First-principles data

HSE run on Ag4TeO4S (P213), at 20 GPa finished: theoretical bandgap = 2.35 eV